Computed values

| Crystal | Symmetry | Case | Functional | Remark | Result |
|---|---|---|---|---|---|
| MoCr₇ | I4/mmm, no. 139 | biaxial ε∥ = -2%, (001) plane | HSE06 | - | softest optical mode frequency at q = 0 (negative if unstable) -53.64 1/cm |
| Ga₃AlSbAs₃ | P3m1, no. 156 | - | HSE06 | - | softest optical mode frequency at q = 0 (negative if unstable) 45.19 1/cm |
| TiCo₂Pt | P4/mmm, no. 123 | biaxial ε∥ = -2.25%, (001) plane | SevenNet-l3i5 (machine-learned potential) | - | softest optical mode frequency at q = 0 (negative if unstable) -47.91 1/cm |
| BaZnGa₂Al | I4̄m2, no. 119 | [001] axis strained uniaxially by +2% | HSE06 | - | softest optical mode frequency at q = 0 (negative if unstable) 80.25 1/cm |
| Ba₂IrAuN | P4/mmm, no. 123 | - | LDA | - | softest optical mode frequency at q = 0 (negative if unstable) 30.30 1/cm |
| CaMg₅Se₆ | C2/m, no. 12 | biaxial ε∥ = +0.5%, (100) plane | r²SCAN | - | softest optical mode frequency at q = 0 (negative if unstable) 91.70 1/cm; direction-averaged optical dielectric constant 5.690; mean long-wavelength refractive index 2.385 |
| Mg₃RhCu₂ | P4/mmm, no. 123 | - | PBEsol | - | softest optical mode frequency at q = 0 (negative if unstable) 108.2 1/cm |
| MnFe₂Ni | I4/mmm, no. 139 | biaxial ε∥ = +2%, (001) plane | MEAM (force field) | - | softest optical mode frequency at q = 0 (negative if unstable) 168.7 1/cm |
| Sc₂TeS | R3m, no. 160 | biaxial ε∥ = -2%, (112̄0) plane | PET-OMat-S (machine-learned potential) | - | softest optical mode frequency at q = 0 (negative if unstable) 145.8 1/cm |
| Sr₄N₂HI | R3̄m, no. 166 | lattice parameters set to Ba₄N₂HI values | PBEsol | - | softest optical mode frequency at q = 0 (negative if unstable) 23.98 1/cm; direction-averaged optical dielectric constant 5.377; mean long-wavelength refractive index 2.319; extraordinary minus ordinary refractive index -0.049 |
| GaAl₇N₄As₄ | R3m, no. 160 | - | PET-OMAD-S (machine-learned potential) | - | softest optical mode frequency at q = 0 (negative if unstable) 17.34 1/cm |
| CaNi2InZn2 | P-3m1 | - | MACE-MPA-0 (machine-learned potential) | - | softest optical mode frequency at q = 0 (negative if unstable) 82.18 1/cm |
| CaLa₂AlO | P4/mmm, no. 123 | - | HSE12s | - | softest optical mode frequency at q = 0 (negative if unstable) 89.47 1/cm |
| SrYO₄ | Cm, no. 8 | - | PBEsol | doubtful: a missing or small moment may come from starting with too little spin, or none | softest optical mode frequency at q = 0 (negative if unstable) 107.1 1/cm |
| Sb₄O₂S₂TeSe | Cm, no. 8 | [010] axis strained uniaxially by -1% | rVV10 | - | softest optical mode frequency at q = 0 (negative if unstable) 32.83 1/cm |
| HfPt₂Au | I4/mmm, no. 139 | biaxial ε∥ = -1%, (001) plane | HSE06 | - | softest optical mode frequency at q = 0 (negative if unstable) 109.9 1/cm |
| Zr₂AgCd | P4/mmm, no. 123 | - | SOGGA | - | softest optical mode frequency at q = 0 (negative if unstable) 95.65 1/cm |
| InGaO3 | Cmc21 | -0.75% uniaxial strain along [100] | rVV10 | - | softest optical mode frequency at q = 0 (negative if unstable) 67.78 1/cm |
| In₄AlP₂Sb₃ | R3m, no. 160 | - | PBEsol | - | softest optical mode frequency at q = 0 (negative if unstable) 26.86 1/cm |
| CuFe₂IO₆ | R3, no. 146 | - | PBEsol | - | softest optical mode frequency at q = 0 (negative if unstable) 59.04 1/cm |
| GePTe₃ | R3̄, no. 148 | - | rVV10 | - | softest optical mode frequency at q = 0 (negative if unstable) 36.34 1/cm |
| MgNiCuZn | F4̄3m, no. 216 | pressure: 10 GPa | r²SCAN | - | softest optical mode frequency at q = 0 (negative if unstable) 169.4 1/cm |
| antifluorite Mg₂Si | - | pressure: 3 GPa | PET-MAD-S 1.6 (machine-learned potential) | - | softest optical mode frequency at q = 0 (negative if unstable) 287.8 1/cm |
| Ca₃Hf₂O₇ | I4/mmm, no. 139 | - | HSE06 | - | softest optical mode frequency at q = 0 (negative if unstable) -144.4 1/cm |